RbClF2 in P63/mmc was studied in r²SCAN shifted to the HSE06 gap, where its direct absorption edge (α = 1 μm⁻¹) equals 6.04 eV, its computed E$_{onset}$ − E$_{g}$ equals 0.73 eV, its direct absorption edge (α = 10 μm⁻¹) equals 7.23 eV, its α$_{dir}$(589 nm) equals 0.00 per μm and its η$_{max}$ of an ideal 0.5 μm thick solar cell (direct transitions only) equals 0.0 %.
Within DFT-r2SCAN, La$_{2}$ON in P$\bar{3}$m1, trigonal is found to have an interband imaginary permittivity ε″ at 3 eV of 2.6 and an interband imaginary permittivity ε″ at 5 eV of 6.4.
CaMgNi$_{10}$ in Pmmm, orthorhombic was studied in DFT-r2SCAN, where its heat of formation equals -0.03 eV atom⁻¹.
Ba$_{5}$AuO in C2/c, monoclinic was studied in DFT-r2SCAN, where its μ_0M_s equals 0.008 T and its DOS spin polarization at E$_{F}$ equals 16 %.
Within DFT-r2SCAN, PtCuSb in Cmce is found to have a Pt–Cu nearest-neighbor distance of 2.62 Å and a Pt–Sb nearest-neighbor distance of 2.69 Å.
Within DFT-r2SCAN, Sr6Ag2Al in Fmmm is found to have a Sr–Ag nearest-neighbor distance of 3.32 Å and a Sr–Al nearest-neighbor distance of 3.41 Å.
Within DFT-r2SCAN, La$_{4}$Sn$_{2}$Sb in I$\bar{4}$2d, tetragonal is found to have a lanthanum site moment of 0.08 Bohr magnetons.
Within r²SCAN shifted to the HSE06 gap, K$_{2}$SbO$_{2}$(PO$_{4}$) in Pnma, orthorhombic is found to have a static refractive index n(0) of 1.62, a clamped-ion dielectric permittivity ε(∞) of 2.64, a 589 nm refractive index of 1.64, a zero-frequency electronic birefringence Δn(0) of 0.030, a birefringence at a wavelength of 589 nm of 0.031 and an Abbe number of 56.
Within DFT-r2SCAN, RbNa$_{2}$PO$_{4}$ in I$\bar{4}$2m, tetragonal is found to have a principal component of the electric field gradient at the rubidium site of -1.71 ×10²¹ V/m², an asymmetry parameter η of the Rb EFG tensor of 0.00, a magnitude of C$_{Q}$(Rb) of 5.51 MHz, a highest NQR transition frequency for Rb of 2.76 MHz, a principal component of the electric field gradient at the sodium site of 1.63 ×10²¹ V/m² and an asymmetry parameter η of the Na EFG tensor of 0.00.
Within DFT-r2SCAN, Ir2ZnIn in P4/mmm is found to have an average Ir Bader charge of -0.77 e, an average Zn Bader charge of 0.62 e and an average In Bader charge of 0.92 e.
Within DFT-r2SCAN, V$_{3}$Mn$_{5}$ in Cmmm, orthorhombic is found to have a fractional change in magnetic moment per fractional change in volume of 1.11 and a modulus of hydrostatic compression of 89.9 GPa.
Mg$_{2}$CrTaN$_{4}$ in P2/m, monoclinic was studied in DFT-r2SCAN, where its ΔE to next VB (same spin) equals 0.27 eV.